Simulation summary

CTe2 (P63/mmc) / DFT (LDA) (remark: doubtful: it includes the strain energy of another functional's geometry) / ΔE (vs. Ibam phase) 158.3 meV per atom